{"compound": "Ni3Sn4", "space_group": "P-1", "method": "DFT (PBEsol)", "calculated band gap Eg [eV]": 0.00, "experimental value": "Ni3Sn4 (C2/m): band gap 0 eV (metallic, no gap)"}
{"compound": "La₂AgBi intermetallic", "space_group": "P4/mmm, tetragonal", "system": "neutral silver-on-bismuth antisite defect (AgBi), calculated in a cell of 32 atoms", "method": "DFT (r2SCAN)", "average outward relaxation of the first-neighbor shell around the defect [Å]": -0.063, "maximum host-atom displacement [Å]": 0.190}
{"compound": "BaSr₂Pd₂Cd₂ intermetallic", "space_group": "C2/c, monoclinic", "method": "mTASK", "electronic DOS in a window of about ±0.4 eV centered on the Fermi energy [states/eV per atom]": 0.426}
{"compound": "Ta4V3", "space_group": "P6/mmm", "system": "neutral V-on-Ta antisite (14-fold site), 28-atom cell, V-rich", "method": "vdW-DF3-opt2", "remark": "doubtful: it includes the strain energy of another functional's geometry", "E_f [eV]": 0.15}
{"compound": "Sc4CS3", "space_group": "I4/mmm", "system": "(100) surface, 10.1 Å film", "method": "hybrid DFT (HSE06)", "electronic DOS in a window of about ±0.2 eV centered on the Fermi energy [states/eV per atom]": 0.273}
{"compound": "Co2Ni3", "space_group": "I4/mmm", "system": "(001) surface, 17.5 Å film", "method": "r2SCAN+rVV10", "calculated band gap Eg [eV]": 0.00}
{"compound": "yttrium arsenide (Y₅As₃)", "space_group": "P-31m, trigonal", "system": "arsenic-site lead (PbAs), sublattice concentration 1/18", "method": "AM05", "electronic DOS in a window of about ±0.4 eV centered on the Fermi energy [states/eV per atom]": 0.730}
{"compound": "Ru₃RhAl₄ intermetallic", "space_group": "I4/mmm, tetragonal", "system": "(100)-oriented surface, 10.5 Å thin film", "method": "DFT (PBEsol)", "γ_surf [J/m²]": 2.53}
{"compound": "Sc₂TeSeCl₂", "space_group": "C2/c, monoclinic", "method": "rev-vdW-DF2", "average volume per atom [Å^3/atom]": 26.5}
{"compound": "potassium sodium vanadium oxide (KNa₂VO₄)", "space_group": "I-42m, tetragonal", "system": "(100)-oriented surface, 14.3 Å thin film", "method": "vdW-DF-cx", "ionization energy [eV]": 5.82}
{"compound": "scandium tin fluoride (ScSnF₅)", "space_group": "C2/c, monoclinic", "system": "neutral fluorine-site vacancy (VF) (next to 1 Sc and 1 Sn), calculated in a cell of 28 atoms", "method": "DFT (r2SCAN)", "total magnetic moment per cell [μB]": 1, "max. atomic spin moment ms [μB]": 0.302}
{"compound": "VRu₂Zn intermetallic", "space_group": "Fm-3m, cubic", "system": "neutral ruthenium-site vacancy (v_Ru), pure-element reservoirs, 32-atom supercell", "method": "DFT (PBEsol)", "E_f [eV]": 1.78}
{"compound": "ZrPd2Al5", "space_group": "I4/mmm", "method": "MACE-MPA-0 (machine-learned potential)", "Hill shear modulus [GPa]": 74.68, "E_Hill [GPa]": 189.3, "C11 [GPa]": 215.5, "C12 [GPa]": 83.16, "C13 [GPa]": 99.31, "C33 [GPa]": 227.0}
{"compound": "In₂GeSTe₂", "space_group": "I4mm, tetragonal", "system": "(110)-oriented surface, 8.9 Å thin film", "method": "DFT (PBEsol)", "remark": "doubtful: the cell's symmetry or starting geometry may have kept it from a lower structure", "γ_surf [J/m²]": 0.22}
{"compound": "In₂Ga₂N₃As", "space_group": "R3m, rhombohedral", "system": "neutral nitrogen-site vacancy (VN) (next to 1 Ga and 3 In), calculated in a cell of 32 atoms", "method": "hybrid DFT (HSE06)", "electronic DOS in a window of about ±0.4 eV centered on the Fermi energy [states/eV per atom]": 0.107}
{"compound": "Ni2InSn", "space_group": "Pmm2", "system": "neutral Sn vacancy (site 2 of 3), 24-atom cell, from the pure elements", "method": "DFT (PBEsol)", "E_f [eV]": 2.83}
{"compound": "PdPt7Zn3", "space_group": "Cm", "method": "PET-OMAD-S (machine-learned potential)", "ΔHf [eV per atom]": -0.30}
{"compound": "NbPt₂ intermetallic", "space_group": "Immm, orthorhombic", "system": "niobium-site lead (PbNb), sublattice concentration 1/9", "method": "hybrid DFT (HSE06)", "electronic DOS in a window of about ±0.4 eV centered on the Fermi energy [states/eV per atom]": 0.465}
{"compound": "barium copper hafnium sulfide (Ba₂Cu₂HfS₅)", "space_group": "C2/m, monoclinic", "system": "neutral copper-site vacancy (VCu), pure-element reservoirs, 30-atom supercell", "method": "MACE-MPA-0 (machine-learned potential)", "E_f [eV]": 0.58}
{"compound": "scandium telluride (Sc₅Te₈)", "space_group": "C2/m, monoclinic", "system": "neutral scandium-site vacancy (VSc) (site 1 of 3), supercell size: 26 atoms, chemical potential limit: Sc-rich", "method": "WC", "remark": "doubtful: it includes the strain energy of another functional's geometry", "E_f [eV]": 4.76}
{"compound": "Hf₆PdGa₂ intermetallic", "space_group": "P-62m, hexagonal", "system": "(10-10)-oriented surface, 20.2 Å thin film", "method": "hybrid DFT (HSE06)", "electronic DOS in a window of about ±0.2 eV centered on the Fermi energy [states/eV per atom]": 0.609}
{"compound": "Mg₂PdSn₂ intermetallic", "system": "thin (101)-oriented layer, about 9 Å thick, orientation given in the ordered crystal's axes, with indium in place of the outermost magnesium", "method": "hybrid DFT (HSE06)", "electronic DOS in a window of about ±0.2 eV centered on the Fermi energy [states/eV per atom]": 0.269}
{"compound": "In5Sn6", "space_group": "C2/m", "system": "(100) surface, 9.1 Å film", "method": "DFT (r2SCAN)", "remark": "doubtful", "electronic DOS in a window of about ±0.2 eV centered on the Fermi energy [states/eV per atom]": 0.403}
{"compound": "TiW₈ intermetallic", "space_group": "I4/mmm, tetragonal", "system": "(110)-oriented surface, 13.4 Å thin film", "method": "v2-sregTM", "electronic DOS in a window of about ±0.2 eV centered on the Fermi energy [states/eV per atom]": 0.478}